Relaxed structures from a DFT study of an N dangling bond (backed by three Ga) near the interface of Al2O3 on GaN(0001)

They can include metastable forms and reference structures, such as a clean host or a free molecule. Learned potentials proposed many of the starting structures, and made any amorphous part.

A reaction's end (Al52Ga75H5N75O79, net moment 1 μB), relaxed in r2SCAN under constraints:
286
Lattice="11.4785 0 0 -0.4415 11.47 0 -0.3313 -0.3754 23.6772" pbc="T T T"
N 7.859 5.499 0.038
N 0.795 10.084 0.029
N 8.736 2.46 0.105
N 2.522 4.007 0.078
N 10.949 4.79 0.128
N 6.961 8.555 0.149
N 6.542 0.174 0.229
N 4.746 6.267 0.169
N 3.905 9.366 0.188
N 1.683 7.058 0.251
N 10.042 7.836 0.289
N 9.153 10.89 0.279
N 0.339 1.693 0.431
Ga 5.161 1.484 0.669
Ga 2.184 2.2 0.717
Ga 7.348 3.741 0.671
Ga 2.544 10.628 0.741
Ga 10.451 3.029 0.787
Ga 4.311 4.471 0.752
Ga 1.222 5.241 0.805
Ga 9.569 6.01 0.805
Ga 6.554 6.752 0.772
Ga 3.479 7.575 0.818
Ga 0.341 8.353 0.831
Ga 5.668 9.829 0.825
Ga 10.961 11.31 0.808
Ga 8.302 0.735 0.85
Ga 8.679 9.085 0.884
N 5.186 1.442 2.661
N 2.125 2.207 2.694
N 10.49 2.983 2.743
N 7.392 3.73 2.673
N 4.305 4.493 2.714
N 1.226 5.263 2.746
N 6.529 6.788 2.731
N 2.539 10.623 2.707
N 8.288 0.694 2.777
N 9.61 6.019 2.754
N 3.435 7.564 2.755
N 0.353 8.329 2.766
N 8.72 9.092 2.807
N 5.648 9.856 2.761
N 10.95 11.362 2.757
Ga 3.438 0.933 3.35
Ga 5.637 3.216 3.333
Ga 6.507 0.186 3.367
Ga 0.352 1.698 3.353
Ga 8.717 2.486 3.379
Ga 2.55 3.983 3.37
Ga 10.94 4.758 3.396
Ga 7.838 5.499 3.362
Ga 4.762 6.275 3.358
Ga 1.672 7.044 3.395
Ga 10.057 7.806 3.391
Ga 6.954 8.569 3.406
Ga 3.869 9.358 3.37
Ga 0.799 10.107 3.408
Ga 9.173 10.883 3.405
N 6.517 0.181 5.316
N 3.425 0.933 5.307
N 0.346 1.691 5.315
N 8.736 2.468 5.333
N 5.642 3.223 5.294
N 2.539 3.984 5.326
N 10.941 4.75 5.347
N 7.847 5.515 5.313
N 4.758 6.289 5.311
N 1.663 7.041 5.342
N 10.061 7.807 5.341
N 6.965 8.586 5.348
N 3.866 9.355 5.322
N 0.785 10.102 5.349
N 9.181 10.88 5.351
Ga 4.315 4.498 5.929
Ga 11.39 -0.085 5.992
Ga 8.286 0.679 5.967
Ga 5.186 1.446 5.951
Ga 2.102 2.198 5.974
Ga 10.508 2.96 5.98
Ga 7.404 3.737 5.957
Ga 1.224 5.26 5.992
Ga 9.608 6.023 5.969
Ga 6.529 6.794 5.952
Ga 3.431 7.565 5.952
Ga 0.343 8.318 5.99
Ga 8.744 9.089 5.977
Ga 5.633 9.869 5.959
Ga 2.545 10.626 5.977
N -0.076 -0.098 7.947
N 8.291 0.667 7.918
N 5.175 1.449 7.896
N 2.095 2.197 7.934
N 10.518 2.949 7.94
N 7.413 3.737 7.905
N 4.314 4.509 7.872
N 9.605 6.019 7.918
N 6.54 6.812 7.895
N 3.425 7.571 7.899
N 0.346 8.309 7.941
N 8.764 9.088 7.925
N 5.631 9.881 7.905
N 2.532 10.626 7.924
N 1.216 5.258 7.961
Ga 8.737 2.449 8.544
Ga 5.634 3.231 8.508
Ga 2.571 3.975 8.541
Ga 4.767 6.299 8.488
Ga 6.976 8.615 8.516
Ga 3.863 9.361 8.539
Ga 6.51 0.202 8.558
Ga 3.422 0.929 8.582
Ga 0.348 1.666 8.628
Ga 10.903 4.745 8.58
Ga 7.841 5.526 8.559
Ga 1.677 7.054 8.576
Ga 10.064 7.785 8.586
Ga 0.789 10.081 8.612
Ga 9.193 10.878 8.579
N 5.631 3.252 10.434
N 4.78 6.32 10.41
N 6.987 8.666 10.447
N 6.486 0.251 10.505
N 3.399 0.923 10.536
N 8.741 2.451 10.481
N 2.601 3.974 10.501
N 7.813 5.532 10.521
N 10.068 7.752 10.538
N 3.853 9.374 10.477
N 9.216 10.886 10.525
N 0.344 1.633 10.623
N 10.875 4.742 10.554
N 1.697 7.027 10.559
N 0.8 10.017 10.574
Ga 7.393 3.718 11.049
Ga 1.225 5.214 11.001
Ga 10.476 2.926 11.143
Ga 4.377 4.557 11.067
Ga 6.509 6.869 11.069
Ga 3.489 7.587 11.084
Ga 8.772 9.109 11.09
Ga 5.631 9.924 11.061
Ga 8.279 0.668 11.18
Ga 5.143 1.52 11.172
Ga 2.122 2.21 11.196
Ga 2.537 10.609 11.202
Ga 9.535 6.019 11.274
Ga 0.339 8.235 11.25
Ga -0.511 11.268 11.296
H 8.311 0.61 12.713
O 1.105 5.026 12.832
O 6.581 7.39 12.832
O 4.777 1.943 12.95
O 7.32 3.366 12.873
O 4.781 4.784 12.908
O 3.882 7.514 12.885
O 9.074 8.965 12.918
O 5.331 10.008 12.874
O 1.84 2.449 13.033
O 10.402 3.003 13.081
O 9.034 6.134 13.132
O -0.249 10.705 13.09
O 2.555 10.832 13.083
O 0.225 7.85 13.156
Al 5.609 3.314 13.742
Al 8.139 7.675 13.658
Al 0.522 3.585 13.788
Al 5.293 8.395 13.802
Al 8.735 2.907 13.884
Al 4.035 6.071 13.91
Al 0.843 6.378 13.932
Al 4.161 10.912 13.94
Al 10.57 9.199 14.067
Al 1.136 11.128 14.298
Al 2.868 2.392 14.5
O 8.666 1.337 14.752
O -0.281 5.236 14.828
O 2.434 6.196 14.75
O 6.966 8.63 14.847
Al 9.346 5.742 14.91
O 5.552 0.475 15.007
O 4.128 3.603 14.984
O 4.251 9.432 14.968
O 5.082 6.865 15.059
O 9.65 7.632 15.096
O 3.069 0.735 15.2
O 0.434 0.777 15.173
O 6.657 2.982 15.223
O 8.98 4.025 15.179
O 0.714 9.612 15.222
O 9.446 10.25 15.213
O 1.381 3.138 15.348
Al 10.158 0.505 15.367
Al 7.036 1.181 15.59
O 7.531 5.95 15.647
Al 7.961 9.649 15.935
Al 6.503 7.326 16.119
Al 7.464 4.228 16.282
Al 4.515 0.844 16.495
Al 2.433 6.498 16.495
Al 0.646 1.979 16.626
Al -0.153 5.089 16.634
O 7.263 11.102 16.558
Al 4.345 3.967 16.713
Al 4.078 9.168 16.657
O 10.345 1.455 16.835
O 2.604 8.218 16.836
O 0.749 6.535 16.877
Al 0.978 9.071 16.876
O 9.732 5.842 16.954
Al 9.618 7.626 17.015
O 7.968 8.28 17.076
O 6.156 1.448 17.206
O 3.82 2.371 17.265
O 5.334 8.065 17.345
O 5.922 4.529 17.359
O 3.227 5.216 17.402
O 10.765 8.916 17.43
O 0.007 3.571 17.498
O 3.988 10.76 17.459
O 8.51 3.832 17.765
Al 9.576 2.475 18.018
Al 7.156 0.377 18.077
O 1.531 1.383 18.105
O 1.556 9.841 18.455
O 8.505 1.207 18.743
Al 9.052 5.377 18.686
Al 3.29 2.318 18.948
O 9.691 7.245 19
Al 5.073 7.683 19.056
Al 10.27 9.313 19.114
Al 1.545 -0.039 19.188
Al 5.888 4.643 19.186
O 2.136 3.679 19.33
O 8.68 10.132 19.34
O 5.917 10.805 19.252
O -0.627 11.033 19.318
Al 0.309 3.508 19.379
O 10.697 4.984 19.42
Al 2.929 5.322 19.367
O 4.647 6.017 19.407
O 1.669 6.642 19.447
O 3.75 8.819 19.422
Al 4.105 10.659 19.359
O 10.578 2.214 19.502
O 3.415 0.609 19.595
Al 1.949 8.445 19.647
Al 9.857 0.511 19.672
O 4.799 3.28 19.661
O 7.529 5.214 19.698
Al -0.202 6.678 19.814
O 6.499 8.097 19.932
Al 7.117 9.688 19.862
O 0.118 8.51 20.078
O 1.196 11.122 21.095
O 6.72 2.101 21.338
O 0.549 3.725 21.283
O 3.053 5.139 21.296
O 3.994 10.618 21.327
O 9.26 0.621 21.385
O 3.392 2.289 21.549
Al 5.226 2.95 21.542
O 5.802 4.777 21.531
O 2.047 8.612 21.475
H 0.179 1.41 21.645
O 8.961 3.862 21.578
Al 7.597 5.132 21.643
O 10.77 6.331 21.552
O 7.241 9.751 21.633
Al 3.176 0.452 21.663
O 8.015 6.92 21.725
O 4.832 7.642 21.742
O 10.022 9.267 21.734
Al 0.484 9.57 21.754
Al 8.335 2.136 21.892
Al 2.233 3.657 21.866
Al 10.599 4.538 21.926
Al 6.628 8.069 21.885
Al 4.478 5.9 21.985
Al 3.665 9 22.009
Al 9.618 7.535 22.14
Al 8.758 10.482 22.136
H 0.078 1.355 22.399
H 6.245 -0.233 22.885
H 1.352 6.71 22.908
N 3.091 0.511 23.645
N 5.254 2.868 23.648

A reaction's end (Al52Ga75H5N75O79, net moment 1 μB), relaxed in r2SCAN:
286
Lattice="11.4785 0 0 -0.4415 11.47 0 -0.3313 -0.3754 23.6772" pbc="T T T"
N 7.857 5.497 0.041
N 0.792 10.075 0.038
N 8.738 2.458 0.113
N 2.522 3.999 0.066
N 10.947 4.786 0.136
N 6.537 0.171 0.232
N 0.33 1.684 0.202
N 4.744 6.262 0.173
N 6.959 8.555 0.152
N 3.903 9.361 0.189
N 1.68 7.056 0.253
N 10.037 7.83 0.298
N 9.153 10.89 0.282
Ga 5.157 1.484 0.672
Ga 2.156 2.192 0.697
Ga 7.352 3.739 0.679
Ga 4.308 4.462 0.747
Ga 2.542 10.623 0.742
Ga 10.47 3.007 0.778
Ga 1.225 5.236 0.8
Ga 9.567 6.003 0.813
Ga 6.552 6.75 0.775
Ga 3.477 7.57 0.821
Ga 0.337 8.348 0.839
Ga 5.665 9.828 0.828
Ga 10.964 11.33 0.799
Ga 8.297 0.732 0.852
Ga 8.678 9.086 0.889
N 5.182 1.44 2.662
N 2.11 2.2 2.67
N 10.498 2.971 2.727
N 7.393 3.728 2.678
N 4.303 4.487 2.711
N 1.225 5.26 2.743
N 6.527 6.786 2.734
N 2.537 10.62 2.707
N 10.951 11.371 2.74
N 8.285 0.691 2.778
N 9.607 6.014 2.76
N 3.433 7.561 2.757
N 0.35 8.326 2.772
N 8.719 9.091 2.81
N 5.645 9.854 2.763
Ga 3.429 0.934 3.341
Ga 5.636 3.214 3.332
Ga 6.504 0.184 3.368
Ga 0.352 1.695 3.358
Ga 8.722 2.483 3.375
Ga 2.546 3.973 3.361
Ga 10.939 4.748 3.389
Ga 7.835 5.497 3.366
Ga 4.759 6.27 3.358
Ga 1.67 7.04 3.395
Ga 10.053 7.802 3.394
Ga 6.952 8.567 3.408
Ga 3.865 9.355 3.372
Ga 0.793 10.109 3.402
Ga 9.176 10.884 3.4
N 6.514 0.179 5.317
N 3.42 0.932 5.301
N 0.344 1.689 5.317
N 8.735 2.466 5.33
N 5.64 3.221 5.294
N 2.536 3.979 5.32
N 10.939 4.745 5.342
N 7.844 5.513 5.317
N 4.755 6.286 5.311
N 1.66 7.037 5.342
N 10.057 7.804 5.343
N 6.962 8.585 5.35
N 3.863 9.353 5.323
N 0.78 10.101 5.345
N 9.18 10.878 5.347
Ga 5.182 1.444 5.948
Ga 4.312 4.495 5.927
Ga 11.387 -0.088 5.992
Ga 8.284 0.678 5.965
Ga 2.1 2.196 5.973
Ga 10.505 2.959 5.979
Ga 7.401 3.733 5.957
Ga 1.221 5.256 5.988
Ga 9.606 6.019 5.968
Ga 6.526 6.792 5.953
Ga 3.428 7.563 5.951
Ga 0.34 8.316 5.988
Ga 8.741 9.088 5.977
Ga 5.63 9.867 5.961
Ga 2.54 10.625 5.973
N -0.08 -0.101 7.946
N 8.287 0.665 7.918
N 5.17 1.447 7.895
N 2.092 2.195 7.934
N 10.513 2.948 7.94
N 7.409 3.735 7.907
N 4.311 4.507 7.87
N 9.602 6.016 7.918
N 6.537 6.811 7.897
N 3.422 7.569 7.899
N 0.342 8.307 7.941
N 8.76 9.087 7.926
N 5.628 9.88 7.907
N 2.528 10.624 7.921
N 1.212 5.256 7.958
Ga 8.733 2.447 8.544
Ga 5.629 3.229 8.508
Ga 2.567 3.975 8.538
Ga 4.764 6.297 8.489
Ga 6.972 8.614 8.518
Ga 3.859 9.36 8.538
Ga 6.506 0.201 8.56
Ga 3.419 0.925 8.58
Ga 0.342 1.663 8.625
Ga 10.9 4.744 8.579
Ga 7.838 5.525 8.56
Ga 1.673 7.052 8.575
Ga 10.06 7.784 8.586
Ga 0.785 10.079 8.611
Ga 9.189 10.876 8.58
N 5.625 3.249 10.437
N 4.777 6.32 10.411
N 6.982 8.667 10.45
N 6.479 0.254 10.509
N 3.395 0.919 10.534
N 8.737 2.45 10.482
N 2.598 3.973 10.498
N 7.809 5.532 10.524
N 10.063 7.75 10.539
N 3.849 9.373 10.476
N 9.212 10.885 10.527
N 0.337 1.63 10.618
N 10.872 4.741 10.555
N 1.694 7.026 10.558
N 0.795 10.015 10.575
Ga 7.388 3.716 11.049
Ga 1.221 5.213 11.001
Ga 10.473 2.925 11.143
Ga 4.372 4.557 11.067
Ga 6.505 6.87 11.073
Ga 3.486 7.588 11.084
Ga 8.768 9.108 11.093
Ga 5.625 9.926 11.064
Ga 8.275 0.667 11.182
Ga 5.132 1.521 11.177
Ga 2.116 2.207 11.181
Ga 2.532 10.605 11.203
Ga 9.532 6.019 11.275
Ga 0.334 8.233 11.251
Ga -0.515 11.266 11.299
H 8.307 0.608 12.715
O 1.106 5.024 12.833
O 6.578 7.391 12.837
O 7.315 3.358 12.872
O 4.784 4.788 12.908
O 3.883 7.52 12.886
O 9.071 8.964 12.922
O 5.322 10.017 12.877
O 4.747 1.956 12.959
O 1.839 2.44 13.014
O 10.405 3.003 13.083
O 9.035 6.135 13.135
O -0.252 10.704 13.096
O 2.548 10.822 13.083
O 0.221 7.844 13.154
Al 5.609 3.318 13.745
Al 8.137 7.675 13.663
Al 0.534 3.576 13.782
Al 5.292 8.406 13.805
Al 8.735 2.91 13.885
Al 4.042 6.077 13.907
Al 0.847 6.377 13.932
Al 4.149 10.921 13.95
Al 10.567 9.196 14.072
Al 1.133 11.112 14.307
Al 2.895 2.376 14.461
O 2.441 6.193 14.746
O 8.67 1.339 14.752
O -0.273 5.242 14.839
O 6.964 8.635 14.849
Al 9.354 5.746 14.913
O 5.562 0.48 15.007
O 4.134 3.598 14.985
O 4.255 9.441 14.976
O 5.079 6.87 15.066
O 9.643 7.637 15.1
O 3.091 0.722 15.185
O 0.445 0.766 15.19
O 6.66 2.984 15.222
O 8.973 4.034 15.175
O 0.709 9.589 15.224
O 9.447 10.26 15.217
O 1.407 3.124 15.323
Al 10.167 0.516 15.37
Al 7.043 1.185 15.591
O 7.532 5.96 15.657
Al 7.962 9.655 15.933
Al 6.5 7.335 16.124
Al 7.458 4.237 16.277
Al 4.52 0.851 16.495
Al 2.45 6.512 16.486
Al 0.661 2.006 16.62
Al -0.131 5.132 16.644
O 7.263 11.105 16.562
Al 4.332 3.966 16.713
Al 4.088 9.182 16.665
O 10.347 1.511 16.815
O 0.75 6.615 16.837
O 2.629 8.222 16.841
Al 0.967 9.012 16.873
O 9.741 5.849 16.961
Al 9.605 7.632 17.022
O 7.961 8.292 17.081
O 6.162 1.456 17.208
O 3.82 2.369 17.273
O 5.912 4.533 17.353
O 3.203 5.211 17.404
O 5.339 8.073 17.353
O 10.748 8.922 17.436
O 0.086 3.617 17.494
O 3.993 10.771 17.47
O 8.502 3.839 17.762
Al 9.536 2.467 18.018
Al 7.147 0.372 18.079
O 1.533 1.388 18.095
O 1.546 9.826 18.453
Al 9.051 5.379 18.691
O 8.502 1.19 18.752
Al 3.295 2.315 18.959
O 9.682 7.243 19.008
Al 5.073 7.683 19.062
Al 10.274 9.322 19.118
Al 1.548 -0.036 19.17
Al 5.886 4.64 19.181
O 5.915 10.804 19.26
O -0.62 11.041 19.313
Al 0.311 3.506 19.374
O 2.145 3.671 19.37
O 10.698 4.987 19.421
Al 2.924 5.324 19.374
O 4.643 6.015 19.403
O 1.657 6.639 19.439
O 3.747 8.818 19.43
O 8.688 10.139 19.369
Al 4.102 10.655 19.369
O 10.56 2.233 19.477
O 3.394 0.599 19.606
Al 1.943 8.442 19.648
Al 9.874 0.524 19.683
O 4.812 3.271 19.659
O 7.525 5.213 19.699
Al -0.214 6.678 19.824
O 6.497 8.102 19.94
Al 7.119 9.691 19.869
O 0.11 8.508 20.087
H 0.95 1.463 21.133
O 1.188 11.093 21.123
O 6.737 2.088 21.34
O 0.529 3.715 21.298
O 3.047 5.142 21.298
O 3.986 10.614 21.33
O 9.333 0.643 21.414
Al 5.243 2.941 21.549
O 5.8 4.772 21.534
O 2.044 8.599 21.477
O 3.434 2.288 21.559
O 8.958 3.866 21.582
Al 7.592 5.133 21.648
O 10.763 6.33 21.56
O 7.242 9.763 21.639
Al 3.176 0.456 21.674
O 8.007 6.921 21.728
O 4.831 7.637 21.744
O 10.02 9.259 21.747
Al 2.234 3.638 21.844
Al 0.474 9.536 21.774
Al 8.348 2.14 21.905
Al 10.591 4.541 21.94
Al 6.625 8.074 21.891
Al 4.474 5.894 21.991
Al 3.662 8.994 22.011
Al 8.766 10.485 22.141
Al 9.608 7.53 22.152
H 6.242 -0.235 22.888
H -0.024 1.295 22.856
H 1.351 6.709 22.91
N 3.088 0.507 23.647
N 5.262 2.864 23.653
